Within scalar-relativistic CCSD(T), an isolated system of one neutral hydrogen atom and one neutral cobalt atom (lowest state found, classical two-body scattering using the repulsive portion of V(R), COM collision energy) (remark: not checked against measurements; less sure, as one determinant describes the pair poorly) is found to have a momentum-transfer cross section at 100 eV of 0.724 Å², a momentum-transfer cross section at 300 eV of 0.344 Å², a momentum-transfer cross section at 1000 eV of 0.122 Å² and a momentum-transfer cross section at 3000 eV of 0.0358 Å².
Within r2SCAN, TiRe (Pm-3m) (remark: not checked against measurements) is found to have a ρλ at constant λ of 6.27 ×10⁻¹⁶ Ω m².
Within PBE0-D3(BJ)//ωB97X-D3(BJ), the gas-phase dissociative ionization e⁻ + AlMe2(dmp) → AlMe(dmp)⁺ + CH3 + 2 e⁻ (dmp: 3-dimethylaminopropyl) (remark: not checked against measurements) is found to have a 0 K thermochemical limit for the reaction of 8.22 eV.
Fe on Si's site in diamond cubic Si (Fd-3m) (charge +1, spin 3/2, about Cs symmetry, nucleus: Si with 4 Si at 2.32 to 2.36 Å, 3.95 Å from the atom with the most spin, mean of 2 alike) was studied in HSE06 (remark: not fully relaxed; may be spin-contaminated; not a gapped ground state in this method; sensitive to the k-mesh; the isotropic part lacks core polarization), where its isotropic hyperfine interaction with the ²⁹Si nucleus equals -4.08 MHz and its anisotropic ²⁹Si hyperfine constant b (A∥ = a + 2b) equals -0.64 MHz.
Within transition-state theory on ωB97M-V//r2SCAN+rVV10, the reaction HfCl4 → HfCl3* + Cl* (opening one of the surface's Si-O bonds) on a-SiO2 (4.1 Si-CH3/nm²) (in-plane cell area 1.45 nm², pressure of the gas 10 Pa) (remark: r2SCAN+rVV10 missed its lab check on sticking probabilities; an unconfirmed saddle; may include the release of crowding strain; one patch of a glass that a learned potential made; the slab may have a lower form; with estimated vibrations) is found to have an Arrhenius activation energy of the surface reaction starting from the adsorbed state at 250 °C of 2.01 eV, a log10[k(250 °C)/s⁻¹] for the adsorbed precursor state reacting of -6.2, a log10 of the reverse rate constant in s⁻¹ at 250 °C of -9.5 and a log10 of the fraction of impinging molecules that react at 250 °C of -13.6.
Within r2SCAN, a free-standing 1.14 nm thick (100) film of Rh (Fm-3m) (6 atomic layers, with 6.9 N atoms/nm² adsorbed in an ordered layer on the top face) (remark: not checked against measurements) is found to have a [E(slab + n N) − E(slab) − (n/2) E(N2)]/n without ZPE of -0.56 eV.
Within PBEsol on r2SCAN geometries, the (110) APB in GaAs (F-43m) (hole-doped to 10×10²⁰ free carriers/cm³, after lateral sliding from ideal registry) (remark: not checked against measurements) is found to have a planar fault energy of 358 mJ/m².
the third transition state in the aqueous cleavage of the Si-O bond of Si(OH)F2-OSiH3 (a cluster model of SiO2) by two HF (3 further explicit waters, etchant at 1 mol/L, its parts already together, associative path; at this point: 4 H transfers) was studied in ωB97M-V/SMD//B3LYP-D4, where its WBI of the Si–O bond to the leaving group equals 0.47, its IAO-derived charge of the silicon center equals 2.02 e and its intrinsic atomic orbital (IAO) charge of the departing oxygen equals -0.92 e.
Mo (geometry optimized at the r²SCAN level) was studied in r2SCAN, where its mean Fermi velocity vF equals 9.56 ×10⁵ m/s.
A Si atom (bonded to 3 Si at 2.37 to 2.42 Å; 0.0 Å from the defect's centre; 0.2 Å into the Si from the interface) at a Si dangling bond (backed by three Si) (charge -1; 0.2 Å into the Si from the interface) in a stack of (001)Si/HfSiO4 structure was studied in r2SCAN ΔSCF on HSE06 geometries (remark: atoms' shifts narrowly missed their lab check; one small model of the interface; the frozen core made Si's shifts 12% too large in test molecules), where its defect-induced shift in the Si 2p binding energy of the same atom equals -1.38 eV.
the reaction of SiCl4 with SiHCl3 to form Si2Cl6 and HCl in the gas phase was studied in ωB97M-V//ωB97X-D3(BJ) (remark: not checked against measurements), where its ΔHr(T = 298 K) equals 95.1 kJ/mol, its ΔGr at 1 bar and 100 °C equals 101.0 kJ/mol, its ΔGr at 1 bar and 200 °C equals 103.7 kJ/mol, its ΔGr at 1 bar and 300 °C equals 106.4 kJ/mol and its ΔGr at 1 bar and 400 °C equals 109.2 kJ/mol.
an isolated system of one neutral cobalt atom and one neutral rubidium atom (zero of energy at infinitely separated atoms, lowest electronic state obtained) was studied in scalar-relativistic LDA (remark: not checked against measurements), where its E_int at R = 0.25 Å equals 10190.3 eV, its E_int at R = 0.3 Å equals 6742.1 eV, its E_int at R = 0.35 Å equals 4458.4 eV, its E_int at R = 0.4 Å equals 3069.6 eV, its E_int at R = 0.45 Å equals 2199.7 eV and its E_int at R = 0.5 Å equals 1608.8 eV.